First-principles data

ωB97M-V/C-PCM//B3LYP-D4 run on wet-chemical oxidation of silicon by an aqueous HF/H₂O₂ mixture as modeled at the Si-Si bond of the Si(SiH₃)₃-SiH₃ cluster, nonconcerted oxidation, 3 additional explicit H₂O, 1 M preformed etchant complex (remark: this method missed its lab check) finished: Gibbs free energy of association of the separated reactants into the reactant complex at 25 °C = 32.6 kJ/mol, first transition-state Gibbs energy referenced to infinitely separated reactants (silicon–fluorine bond formation and 2 hydrogen transfers, 25 °C) = 91.3 kJ/mol, Gibbs energy at 25 °C of intermediate 1 (bond not yet cleaved) with respect to the infinitely separated reactants = 91.8 kJ/mol, ΔG(TS2, Si–Si cleavage) vs. separated reactants at 25 °C = 99.8 kJ/mol, G_rel of Int2 (bond cleaved without replacement, T = 25 °C, isolated reactants as zero) = 92.5 kJ/mol, Gibbs energy of the third transition state relative to the separated reactants (Si-O forms, O-O breaks and H transfer, 25 °C) = 132.8 kJ/mol
PBEsol on rescaled r2SCAN geometries run on Ru [P63/mmc], cleavage through a sheet of Ni on Ru sites in the (0001) plane, 3.95 Ni per nm² or 1 per 4 primitive cells of the plane, neutral cell, cut between atomic planes 2.13 Å apart (remark: the same calculation in r2SCAN missed its lab check) finished: relaxed ΔW_sep per Ni atom (bulk-to-surface E_seg, negative if embrittling) = -0.57 eV, relative change in relaxed work of separation with respect to the pure crystal = -6.0 %
LAK on r2SCAN geometries run on amorphous In-Ga-O with In:Ga = 1:2, Ga atom (bonded to 5 O; 2.48 Å from the defect) at interstitial H (charge +1; as a hydroxyl; nearest metals Ga at 2.5 Å, In at 2.9 Å, In at 2.9 Å, Ga at 3.0 Å and Ga at 3.2 Å) (remark: such values missed their lab check; a learned potential made the glass; the structure isn't a minimum in HSE06) finished: ⁷¹Ga NMR quadrupolar coupling parameter C_Q = -17.2 MHz
r2SCAN+rVV10 on rescaled r2SCAN geometries run on tetragonal Ta₄N₅ [No. 87] finished: ΔHf = -1.31 eV/atom
DD-PBE0 on HSE06 geometries run on rutile SnO2 [P42/mnm], N on O's site next to Sb on Sn's site, charge +1, spin 1/2, about Cs symmetry, nucleus: Sn with 6 O at 2.05 to 2.09 Å, 4.71 Å from the atom with the most spin (remark: the isotropic part lacks core polarization) finished: isotropic component of the tin-119 hyperfine tensor = 17.1 MHz, axial component b of the tin-119 hyperfine tensor (A∥ = A_iso + 2b) = 0.62 MHz
HSE06 ΔSCF on r2SCAN+rVV10 geometries run on (001)-oriented monoclinic ZrO₂ after surface hydroxylation (7.5 × 10¹⁴ OH/cm² in bridging sites), surface O atom (bonded to 2 Zr, and to Zr of the adsorbate; 0.6 Å below the adsorbate-free surface's top heavy atom; one of 2 alike) beside the adsorbed product of the step O-H* + ZrCp(NMe2)3 → O-Zr(C5H5)(NMe2)2* + HNMe2, adsorption density 0.93 nm⁻² (remark: its lab check passed, but had no case like this; the product may have lower forms) finished: binding energy Eb of the oxygen 1s level with respect to the vacuum level of the surface without adsorbates (calibrated to one measured line) = 534.60 eV, O 1s BE shift from the substrate signal = -0.44 eV
r²SCAN run on amorphous In-Ga-O with In:Ga = 2:1, O atom (bonded to 2 In and 1 Ga; 2.57 Å from the defect) at interstitial H (charge -1; as H on metal; nearest metals In at 1.9 Å, In at 1.9 Å, Ga at 2.6 Å, In at 3.2 Å and Ga at 3.3 Å) (remark: such values missed their lab check; a learned potential made the glass; usually not the lowest form at this charge; includes a lasting rearrangement of the glass) finished: C_Q(¹⁷O) = 5.16 MHz, EFG asymmetry parameter η = 0.45
DD-RSH-CAM run on zircon (ZrSiO₄), Rh atom occupying a Si lattice site finished: zero-phonon energy for electron capture at a centre of charge 0 = 4.08 eV, Franck-Condon shift dFC for capture of an electron by a center of charge 0 = 1.08 eV, mean phonon energy ħω for electron capture at q = 0 = 83 meV, classical electron capture barrier ΔEb (initial charge 0) = 2.08 eV, PL peak position for radiative electron capture by the 0 charge state = 3.00 eV, emission linewidth at 300 K for electron capture by the 0 charge state = 0.73 eV
r2SCAN+rVV10 run on amorphous SiO₂ surface carrying 4.1 × 10¹⁴ OH/cm², band of the bend of OH bonded to Si (mixed with the antisymmetric Si-O stretch of OH bonded to Si; the 2nd highest in wavenumber of 3 such; one mode per cell) at the reacting site after the step (O)2Hf(NEtMe)2* + H2O → (O)2Hf(NEtMe)(OH)* + HNEtMe (earlier: Hf(NEtMe)4 binds at O-H and loses NEtMe as HNEtMe, then the grafted group loses NEtMe as HNEtMe to another O-H), computational cell 1.5 nm² in area (remark: not checked against measurements; one small patch, and a learned potential made the glass; the product may have lower forms) finished: infrared intensity I⊥ (per cell, field perpendicular to the surface plane) = 21 km/mol
ωB97M-V/SMD//B3LYP-D4 run on the transition state in the aqueous oxidation of the Ge-Si bond of Ge(SiH3)2(OH)-SiH3 (a cluster model of SiGe) by H2SO5, 3 further explicit waters, etchant at 1 mol/L, its parts already together, one-step oxidation; at this point: Ge-O forms, Si-O forms, Ge-Si breaks, O-O breaks and 2 H transfers finished: Wiberg bond index of the Ge–Si bond to the leaving group = 0.75, intrinsic atomic orbital (IAO) charge on the Ge center = 0.19 e, IAO charge q(Si) of the leaving atom = 0.69 e, Ge-O Wiberg bond order (forming bond) = 0.12
transition-state theory on r2SCAN+rVV10 run on chlorinated α-Al₂O₃(0001) with 5.1 terminal Cl and 5.1 bridging OH per nm², reaction O-H* + WF6 → O-WF5* + HF (first ligand exchange), simulation box cross-sectional area: 1.37 nm2 (remark: this method missed its lab check on barriers; a higher saddle may lie on the way; a lower path may exist; other bonds change too) finished: base-10 logarithm of the forward reaction rate (s⁻¹ per vacant site) for the gaseous reactant at 1 Torr and 100 °C = -32.4, base-10 logarithm of the forward reaction rate (s⁻¹ per vacant site) for the gaseous reactant at 1 Torr and 200 °C = -25.4, base-10 logarithm of the forward reaction rate (s⁻¹ per vacant site) for the gaseous reactant at 1 Torr and 300 °C = -20.8, base-10 logarithm of the forward reaction rate (s⁻¹ per vacant site) for the gaseous reactant at 1 Torr and 400 °C = -17.5
r2SCAN on HSE06 geometries run on zinc blende gallium arsenide, vanadium atom occupying a Ga lattice site, charge -1, spin 3/2, about C3v symmetry, nucleus: As with 3 Ga at 2.42 Å and 1 V at 2.50 Å, 2.5 Å from the atom with the most spin (remark: the isotropic part lacks core polarization; in a test radical the isotropic part was over 25% off the all-electron value) finished: A_iso(⁷⁵As) = -25.6 MHz, b(⁷⁵As) (anisotropic hf term, A∥ = a + 2b) = -3.31 MHz
LAK on r2SCAN geometries run on amorphous In-Ga-Zn oxide (In:Ga:Zn = 1:1:4), Ga atom (bonded to 5 O at 1.87 to 2.15 Å), defect-free, quenched sample 6 (remark: such values missed their lab check; a learned potential made the glass) finished: ⁷¹Ga NMR quadrupolar coupling parameter C_Q = 11.9 MHz
PBEsol ΔSCF on HSE06 geometries run on Al₀.₂₅Ga₀.₇₅N/Si₃N₄ heterostructure formed on the polar surfaces of Al₀.₂₅Ga₀.₇₅N, N atom (bonded to 2 Si at 1.70 to 1.73 Å and 1 Ga at 1.86 Å; 2.9 Å from the defect's centre; 1.1 Å into the amorphous Si3N4 from the interface at the metal face (0001) of Al0.25Ga0.75N) at an N dangling bond (backed by two Si and one Al) with Se in place of the N (charge 0; 1.4 Å into the amorphous Si3N4 from the interface at the metal face (0001) of Al0.25Ga0.75N) in a stack (remark: atoms' shifts narrowly missed their lab check; one small model of the interface) finished: N 1s chemical shift relative to the same atom in the absence of the defect = -0.13 eV, N 1s chemical shift due to initial-state effects, relative to the same atom in the defect-free system = -0.16 eV, screening part of the defect-induced N 1s core-level shift (same atom, with vs. without the defect) = 0.03 eV
DD-PBE0 + transition-state theory with r2SCAN prefactors run on interstitial H in amorphous In-Si oxide (In:Si = 14:1), 152-atom sample no. 1 (remark: a learned potential made the glass; the activation energy is too high, to judge by measurements on In-Ga-Zn oxides) finished: base-10 logarithm of the defect diffusivity in cm²/s at 100 °C in the +1 charge state = -18.4, base-10 logarithm of the defect diffusivity in cm²/s at 200 °C in the +1 charge state = -14.8, base-10 logarithm of the defect diffusivity in cm²/s at 300 °C in the +1 charge state = -12.5, base-10 logarithm of the defect diffusivity in cm²/s at 400 °C in the +1 charge state = -10.9
r²SCAN run on tetragonal titanium trialuminide (TiAl₃) [No. 139], Ru diffusion via vacancies, starting from an Ru_Al–V_Al pair, whose minimum-energy arrangement puts Ru on the Ti sublattice finished: Bader atomic charge of ruthenium in the transition-state configuration = -2.38 e, Ru magnetic moment at the saddle point = 0 μ_B, transition-state relaxation volume = -5.0 Å³, minimum Ru-Al distance at the transition state = 2.62 angstrom, minimum Ru-Ti distance at the transition state = 2.66 angstrom
HSE06-D3(BJ)//r2SCAN+rVV10 run on α-AlF3(01-12) at its fivefold site, ligand transfer F* + SOCl2 → Cl* + SOFCl, which hands Cl to a top Al atom (originally bonded to 5 F), 1.92 nm² cell (remark: not checked against measurements) finished: pre-reaction adsorption energy, negative for a bound state = -1.46 eV, reaction energy to the adsorbed products, referenced to the separated reactants, excluding desorption = 0.09 eV
r²SCAN run on amorphous In2O3, O atom (bonded to 4 In; 3.44 Å from the defect) at interstitial H (charge -1; as a hydroxyl; nearest metals In at 2.6 Å, In at 2.7 Å, In at 2.8 Å, In at 2.8 Å and In at 2.9 Å) (remark: not checked against measurements; a learned potential made the glass; metals trap two of the electrons, and in HSE06 such forms are almost never as stable as charge +1; includes a lasting rearrangement of the glass; without the cell's charged background, about 0.2 eV higher per unit of positive charge; with the core hole its sign may differ) finished: O 1s XPS binding energy shift (initial-state approximation) referenced to the mean of all O sites in the defect-free film = -0.19 eV, initial-state O 1s core-level binding energy shift relative to the same atom in the defect-free structure = -0.11 eV
r²SCAN run on cubic ZnS (F-43m) containing 4.0×10²⁰ cm⁻³ substitutional Al on Zn sites (1.56% site fraction), periodic dopants in the neutral charge state, lattice vectors of the r2SCAN-relaxed undoped host, spin-orbit effects omitted (remark: not checked against measurements) finished: band velocity at the Fermi surface normalized to the undoped band's (corrected for the dopant array's band folding) = 1, fraction of spectral weight remaining in the unfolded band at the Fermi surface (FS) = 98 %, site-projected band weight on Al (Fermi surface) = 1.1 %, site-projected band weight at the Fermi surface (replaced atom, before doping) = 0.7 %
HSE06 ΔSCF on r2SCAN+rVV10 geometries run on bare monoclinic HfO2(001), Si atom (bonded to 3 H and Si) of intact adsorbed Si2H6, coverage 0.95 per nm² (remark: its lab check passed, but had no case like this; the surface is metastable, as it has a lower form; at best metastable, as a reacted form is lower; a bond of the surface opens) finished: binding energy Eb of the silicon 2p3/2 level with respect to the vacuum level of the surface without adsorbates (calibrated to one measured line) = 106.21 eV
rev-vdW-DF2 run on dissociation of adsorbed AlCl₃ into AlCl₂* and Cl* on Al-terminated NiAl(100) finished: aluminum-chlorine distance in the activated complex (bond being broken) = 3.29 angstrom, modulus of the imaginary harmonic frequency of the transition structure on a rigid slab = 82 cm⁻¹, transition-state net Bader charge of the adsorbate = -1.58 e, zero-point energy contribution to the forward activation barrier = -0.02 eV
BEEF-vdW on rescaled rev-vdW-DF2 geometries run on platinum incorporated substitutionally at one lattice site 3.4 Å into ferromagnetic nickel from its (100) surface (remark: the same calculation in rev-vdW-DF2 missed its lab check on pure metals) finished: substitution energy ΔE_sub (Pt source: solid Pt, Ni sink: bulk ferromagnetic Ni) = -0.14 eV, impurity segregation energy, E(this site) − E(same site type 5.2 Å deep) = -0.01 eV
HSE06 ΔSCF on r2SCAN geometries run on wurtzite AlN [P63mc], Y on Al's site next to interstitial H, charge -1, atom: Al with 1 H at 1.76 Å and 4 N at 1.88 to 1.96 Å, 1.8 Å from the defect (remark: such values missed their lab check, which had only other elements) finished: binding-energy shift of the Al 2p photoemission peak from its position in the defect-free material = -0.81 eV
optB88-vdW on rev-vdW-DF2 geometries run on bare (100)-oriented ZrN surface, ordered monolayer of the amine C4H11N (R-NH2 → RNH2*, R = butyl), coverage 4.77 molecules nm⁻², 1 per surface cell (remark: not checked against measurements; noisy by about 0.05 eV) finished: bare-surface work function Φ0 = 2.71 eV
PBE0-D3(BJ)//ωB97X-D3(BJ) run on the gas-phase dissociative ionization e⁻ + ZrCl3(hmds) → ZrCl2(hmds)⁺ (rearranged) + Cl + 2 e⁻, hmds: bis(trimethylsilyl)amido (remark: not checked against measurements) finished: thermochemical threshold at 0 K = 10.48 eV
transition-state theory on rev-vdW-DF2//r2SCAN+rVV10 run on Rh(111) surface, no adsorbates or surface termination groups, reaction TaCl5 → TaCl4* + Cl* (dissociative adsorption), slab model with a 0.99 nm² lateral cell (remark: r2SCAN+rVV10 missed its lab check on barriers; its electronic state is in doubt; r2SCAN+rVV10's magnetism here may be an artefact) finished: log10 k_ads→TS (k in s⁻¹) at 100 °C = 11.3, log10 k_ads→TS (k in s⁻¹) at 200 °C = 11.5, log10 k_ads→TS (k in s⁻¹) at 300 °C = 11.6, log10 k_ads→TS (k in s⁻¹) at 400 °C = 11.7
rev-vdW-DF2//r2SCAN+rVV10 run on (0001) surface of β-Si₃N₄ terminated by NH₂ (6.0 nm⁻²) and NH (6.0 nm⁻²), etch step (*N)2(*NH)Ti(NH2) + HF(g) → (*N)2(*NH)TiF + NH3(g) (HF replacing NH2; Ti in place of the reacting Si atom), simulation box with 1.50 nm² in-plane area (remark: r2SCAN+rVV10 missed its lab check on barriers; a higher saddle may lie on the way; the saddle covers only a later part of the step) finished: kinetic barrier from the starting point of the reaction pathway = -0.01 eV, energy of the transition state with respect to the infinitely separated reactants = -1.29 eV, ΔE_overall (maximum of later-state minus earlier-state energy, incl. desorption) = 0.22 eV
RPBE//rev-vdW-DF2 run on dissociation of adsorbed CH₃OH into adsorbed CH₂OH and H on CO-precovered Ir(111) (7.8 CO per nm²), slab area 1.03 × 10⁻¹⁴ cm² per cell (remark: not checked against measurements; the layer rearranges into a higher form than its reference, and a lower one may exist) finished: energy of reaction with all species adsorbed separately = 0.28 eV
PBE0-D3(BJ) on r2SCAN+rVV10 geometries run on boron-doped amorphous silica (4 B per 15 Si, Si₃₀B₈O₇₂ supercell), reaction B-O + HCl → B-Cl + H-O of one molecule with one B-O bond, single representative site, bond length 1.36 Å, bond angle 143° at the leaving O, nearest neighbors 3 O for the attacked B and 1 B and 1 Si for the leaving O (remark: the glass is a bond-switching model; the highest of 2 saddles) finished: calculated Γ-point band gap of the cell at the transition state = 7.02 eV
r²SCAN run on amorphous oxide with a metal composition of In:Ga:Zn = 1:2:1, 12 non-hydroxyl O atoms (those within 4 Å of the defect) at interstitial H (charge +1; as a hydroxyl; nearest metals Ga at 2.5 Å, Ga at 2.5 Å, Zn at 2.9 Å, In at 3.0 Å and In at 4.0 Å) (remark: not checked against measurements; a learned potential made the glass; includes a lasting rearrangement of the glass; without the cell's charged background, about 0.2 eV higher per unit of positive charge) finished: average initial-state O 1s BE shift vs. the same atoms in the defect-free cell = 0.10 eV
r2SCAN+rVV10 run on Te on Se's site beside a vacancy of Se across the layer in free-standing monolayer 2H-WSe₂ (remark: such values missed their lab check) finished: (0/-) level relative to the valence band maximum = 1.53 eV, (0/-) level's depth below the conduction band minimum = 0.18 eV, position of the 0/-1 defect transition level relative to E_vac = -3.82 eV
r2SCAN on r2SCAN+rVV10 geometries run on bare Al(111), Si atom (in SiH2; bonded to 2 H, and to 2 Al of the surface) of the adsorbed product of the step SiH3* → SiH2* + H* (earlier: SiH4 dissociates at its bond to H), coverage 0.91 per nm² (remark: the product may have lower forms) finished: ground-state q_Bader(Si) = 0.22 e, final-state Bader charge of Si, including the core-hole charge = -0.26 e, adsorbate's uptake of Bader electrons in response to core ionisation (overstates the charge transfer) = 0.85